DFT results

magnesium fluoride (space group P4₂/mnm, #136), rutile-type lattice, shear plane (010), shear direction [001], with relaxation of all other stresses by DFT (PBEsol) → true shear stress at a shear strain of 1.4% 0.73 GPa, true shear stress at a shear strain of 3.5% 1.83 GPa, true shear stress at a shear strain of 7% 3.62 GPa, true shear stress at a shear strain of 10.5% 5.32 GPa, true shear stress at a shear strain of 14% 6.92 GPa, true shear stress at a shear strain of 17.5% 8.36 GPa
amorphous oxide of Ga and Zn in the atomic ratio 5:1, O atom (bonded to 4 Ga; to 3 Ga without the defect; 2.53 Å from the defect) at an O vacancy with one H 2.4 Å away (charge -1; as H on metal; the missing O was bonded to 3 Ga; the metals nearest to the vacant site are Ga at 1.5 Å, Ga at 1.7 Å, Ga at 2.1 Å, Ga at 3.1 Å and Zn at 3.4 Å) by LAK on r²SCAN geometries (remark: such values missed their lab check; a learned potential made the glass; metals trap two of the electrons) → ¹⁷O quadrupole coupling C_Q (eQV_zz/h) 1.47 MHz
polar orthorhombic Hf₀.₅Zr₀.₅O₂ (space group Pca2_1) with 12.5% of the cations replaced by Y and 6.25% by Mo, fully relaxed, one Hf₁₃Zr₁₃Y₄Mo₂O₆₄ SQS, uniform switching through the tetragonal P4_2/nmc structure by HSE06 on r²SCAN+rVV10 geometries (remark: the tetragonal structure is distorted) → calculated band gap (at the transition state) 3.26 eV
aqueous cleavage of the Ge-Ge bond of Ge(OH)2-Ge on an edge of a ten-atom cage cut from germanium and capped with H, as on a (100) face (a cluster model of germanium) by F⁻, with 3 extra explicit water molecules and 1 M etchant, via an associative route by r²SCAN-D4/SMD//B3LYP-D4 (remark: this method missed its lab check; ωB97M-V's barriers for Ge and SiGe are far above those from measured etch rates) → Gibbs free energy barrier at 25 °C (largest rise from the reactants or any preceding minimum) 99.2 kJ/mol, per-bond log10 TST rate (rate in s⁻¹) for 1 M etchant at T = 25 °C -4.6
reaction Cr(CO)₅(NH₃)(g) → Cr(CO)₅(g) + NH₃(g) by ωB97M-V//ωB97X-D3(BJ) (remark: not checked against measurements) → 0 K bond dissociation energy 1.14 eV
amorphous Ga-Zn oxide (Ga:Zn = 1:2), Zn atom (bonded to 4 O; 2.46 Å from the defect) at an O vacancy holding one H (charge -1; as H on metal; the missing O was bonded to 1 Ga and 2 Zn; nearest metals Zn at 1.5 Å, Ga at 1.6 Å, Zn at 1.9 Å, Ga at 3.2 Å and Zn at 3.2 Å) by LAK on r²SCAN geometries (remark: such values missed their lab check; a learned potential made the glass; metals trap two of the electrons, and in HSE06 such forms are almost never as stable as charge +1) → ⁶⁷Zn quadrupole coupling C_Q (eQV_zz/h) 26.1 MHz
NO adsorbed on Hf/N-terminated HfN(100) by RPBE//rev-vdW-DF2 (remark: the same calculation in rev-vdW-DF2 missed its lab check on binding energies) → Gibbs free energy change on adsorption (harmonic) at 200 °C and 10 Pa -1.14 eV, Gibbs free energy change on adsorption (harmonic) at 300 °C and 10 Pa -0.89 eV, Gibbs free energy change on adsorption (harmonic) at 400 °C and 10 Pa -0.63 eV
amorphous In-Ga-Zn oxide (In:Ga:Zn = 1:2:1), O atom (bonded to 1 In, 2 Ga and 1 Zn at 1.94 to 2.10 Å) (the higher in coupling of 2 such), defect-free, quenched sample 8 by DFT (r2SCAN) (remark: such values missed their lab check; a learned potential made the glass; the sign means little, as η is near 1) → ¹⁷O quadrupole coupling C_Q (eQV_zz/h) -2.07 MHz, electric field gradient asymmetry parameter 0.99
surface reaction SiH₂Cl₂* → SiHCl₂* + H* over PtSi(011), Si-terminated, axes b < a < c, with a preadsorbed F density of 5.1 per nm², periodic surface cell of 1.58 square nanometres by r²SCAN+rVV10//rev-vdW-DF2 (remark: the same calculation in rev-vdW-DF2 missed its lab check on clean surfaces' barriers; any barrier to entering the layer is left out) → E_TS − E(gas-phase reactant) 0.04 eV
In:CdSe in the wurtzite (P6₃mc) structure at [In] = 4.9×10²⁰ cm⁻³, i.e. 2.78% of the Cd sites, regular array of uncharged dopant atoms, r2SCAN+rVV10-optimized cell of the undoped host, spin-orbit effects omitted by HSE06 on r²SCAN geometries (remark: not checked against measurements) → change in VBM energy due to doping, with the host atom cores as reference -0.031 eV, valence-band-edge spectral weight after doping 97 %, In contribution to the valence band maximum 0.2 %, ΔE_C on doping (host-core aligned) -0.138 eV, spectral weight P_Km(k) of the conduction band edge state 97 %, projection of the CBM state onto In 5.0 %
calcium oxide (space group Fm3̄m, #225), stretched along [110], otherwise unconstrained by DFT (r2SCAN) → Cauchy stress at 15% tensile strain 20.4 GPa
interstitial O near the β-Ga₂O₃(2̄01)/a-Al₂O₃ interface, 4.2 Å into the β-Ga2O3 from interface 1, bonded to 2 O at charge +2, bonded to 3 Ga at charge -2 by DFT (r2SCAN) (remark: one site in one model; shallow levels aren't counted; its depth differs with its charge) → stable charge with the Fermi level at the VBM of β-Ga₂O₃ 1 e, stable defect charge with Fermi energy at the conduction band bottom of β-Ga₂O₃ -2 e
zinc-blende SiGe (space group F-43m), P on Ge's site next to interstitial O, an ordered alloy, charge 0, spin 1/2, about Cs symmetry, nucleus: O with 1 P at 1.59 Å and 1 Si at 1.64 Å, part of the defect, 1.59 Å from the atom with the most spin by PBEsol on HSE06 geometries (remark: this charge is never the stable one; probably depends on the cell's size; sensitive to the k-mesh) → ¹⁷O A_iso -22.5 MHz, ¹⁷O dipolar hyperfine coupling T (A∥ = a_iso + 2T) -0.17 MHz, e²qQ/h for ¹⁷O -7.48 MHz, ∫(ρ↑ − ρ↓) dV over the atom's Voronoi cell 0.019 electrons
θ-CuAl₂ symmetric tilt grain boundary (112)[11̄0] with substitutional Mo on Al sites, GB solute coverage = 1.21 atoms nm⁻² by RPBE (remark: not checked against measurements; may include another fault beside the boundary; a lower structure may exist) → segregation energy at the most favourable site relative to the corresponding bulk CuAl₂ site, negative if bound -0.70 eV
amorphous oxide of In and Ga in the atomic ratio 1:5, O atom (bonded to 1 In and 2 Ga; 3.02 Å from the defect) at interstitial H (charge -1; as H on metal; nearest metals Ga at 1.6 Å, Ga at 2.3 Å, Ga at 2.4 Å, Ga at 2.8 Å and Ga at 3.0 Å) by DFT (r2SCAN) (remark: such values missed their lab check; a learned potential made the glass; usually not the lowest form at this charge) → ¹⁷O quadrupole coupling C_Q (eQV_zz/h) 4.57 MHz, electric field gradient asymmetry parameter 0.59
BN (space group F-43m), N on B's site, net spin 1 μB at charge -1 and 0 μB at charge -2, in a metastable form at charge -1 by HISS (remark: this method missed its lab check) → (−/2−) level relative to the valence band maximum 5.08 eV, (−/2−) level's depth below the conduction band minimum 1.57 eV
β-Si3N4(0001) with 6.0 OH and 6.0 NH per nm², reacted Zr(NMe2)4 (turned into C8H25N4Zr (with H from the slab, on O)), coverage 0.67 per nm² by r²SCAN on r²SCAN+rVV10 geometries (remark: the surface is metastable, as it has a lower form; other products may be lower) → adsorption-induced vacuum level shift ΔE_vac (relative to the surface without adsorbate) -1.01 eV
sphalerite-type AlN with Li and Hf occupying 4.17% and 8.33% of the cation sublattice, respectively, fully relaxed Al₄₂Hf₄Li₂N₄₈ supercell, one special quasi-random structure by r²SCAN+rVV10 → CN_eff(N) 3.9, average bond length of N 1.908 Å
H₃O⁺-assisted cleavage of the Si-Si bond in the silicon model cluster SiF₃-SiH₃ by HF in water, 3 more waters included explicitly, 1 mol dm⁻³ etchant with its components already associated, proceeds associatively by LC-ωPBE-D3(BJ)/SMD//B3LYP-D4 (remark: this method missed its lab check) → ΔG(separated reactants → reactant complex) at 25 °C 32.0 kJ/mol, ΔG at 25 °C from the separated reactants to the first transition state (Si–F bond formation with hydrogen transfer) 40.0 kJ/mol, Gibbs free energy of the intermediate (adduct) relative to the separated reactants at 25 °C 42.0 kJ/mol, TS2 free energy referenced to the infinitely separated reactants (Si–Si bond rupture and H transfer, 25 °C) 157.6 kJ/mol, Gibbs free energy change from the separated reactants to the product complex at 25 °C -69.5 kJ/mol
Al(CH₃)₂F/D0_23-ZrAl₃(110) (Al-terminated) by r²SCAN+rVV10//rev-vdW-DF2 (remark: the same calculation in rev-vdW-DF2 missed its lab check; some starts fell apart, so it may be short-lived) → adsorption energy E_ads (negative = bound) -1.79 eV, formation energy ΔE_f with respect to solid aluminum and gaseous CH₄, HF and H₂ -1.78 eV
amorphous InGaZnO4 of low density (5.24 g/cm³), Zn atom (bonded to 4 O; 3.74 Å from the defect) at an O vacancy with one H 2.3 Å away (charge +1; as H on metal; the missing O was bonded to 1 In, 1 Ga and 1 Zn; the metals nearest to the vacant site are In at 2.1 Å, Zn at 2.4 Å, Ga at 3.3 Å, In at 3.5 Å and Zn at 3.7 Å) by LAK on r²SCAN geometries (remark: such values missed their lab check; a learned potential made the glass; includes a lasting rearrangement of the glass; the sign means little, as η is near 1) → ⁶⁷Zn quadrupole coupling C_Q (eQV_zz/h) 18.2 MHz
amorphous multicomponent oxide with In, Ga and Zn cations in a mole ratio of 2:1:1, O atom (bonded to 1 In, 1 Ga and 2 Zn; 2.96 Å from the defect) at an O vacancy holding one H (charge -1; as H on metal; the missing O was bonded to 3 In and 1 Zn; nearest metals In at 1.8 Å, In at 2.1 Å, Zn at 2.2 Å, In at 2.3 Å and Ga at 3.2 Å) by DFT (r2SCAN) (remark: not checked against measurements; a learned potential made the glass; it may ionize in a larger cell; metals trap two of the electrons, and in HSE06 such forms are almost never as stable as charge +1; without the cell's charged background, about 0.2 eV higher per unit of positive charge; with the core hole its sign may differ) → O 1s XPS binding energy shift (initial-state approximation) referenced to the mean of all O sites in the defect-free film 0.10 eV, defect-induced initial-state shift in the O 1s binding energy of the same atom 0.07 eV
V/N co-substituted tetragonal ZrO₂ of space group P42/nmc, with V on 3.12% of cation sites and N on 1.56% of anion sites, fully relaxed Zr₃₁VO₆₃N supercell, one special quasi-random structure by r²SCAN+rVV10 (remark: not checked against measurements) → calculated band gap (counting any defect levels) 3.04 eV
rhodium aluminide (space group Pm3̄m, #221), F randomly substituted for Rh, 24% of Rh sites, equivalent to 11.8 per 100 total lattice sites by DFT (PBEsol) (remark: the lattice partly rebuilt itself on relaxing) → RMS atomic displacement from lattice sites 0.47 Å, maximum principal strain of any cell against the equal-volume ideal crystal, uncertainty up to 2 percentage points 0.7 %